crystal & symmetry & case & method & remark & result \\
\hline
hexagonal ruthenium metal & P6$_{3}$/mmc & Al on Ru's site at the I2 stacking fault on (0001) & r2SCAN & this method missed its lab check; the reference site may not be converged & change in the fault energy per 1% of sites (estimated for a dilute random solution) -22.9 mJ/m² \\
2H-molybdenum diselenide & - & interstitial Cl ($\mathrm{Cl_{i}}$) & r²SCAN+rVV10 & - & distance from the Cl atom to its nearest neighbour, Se (charge +1) 2.25 Å; distance from the Cl atom to its nearest neighbour, Se (charge -1) 2.71 Å \\
orthorhombic palladium monosilicide & Pnma & interstitial O ($\mathrm{O_{i}}$) & r²SCAN + defect scattering theory & not checked against measurements & residual resistivity in the dilute limit (averaged over directions) 23.4 μΩ cm per at.%; residual resistivity in the dilute limit (along a) 16.3 μΩ cm per at.%; residual resistivity in the dilute limit (along b) 24.1 μΩ cm per at.%; residual resistivity in the dilute limit (along c) 29.9 μΩ cm per at.% \\
unsupported (11$\bar{2}$0) nanosheet of 10 cation layers taken from the wurtzite polymorph of ZnO (P6_3mc) & - & with 3 H2O taken up on each face per 29 Å² cell & r²SCAN on r²SCAN+rVV10 geometries & the same calculation in r2SCAN+rVV10 missed its lab check & surface energy (mean of both faces, relative to the crystal and free H2O at 0 K) -0.53 J/m²; energy change from the bare film (per H2O taken up, negative if favorable) -1.025 eV \\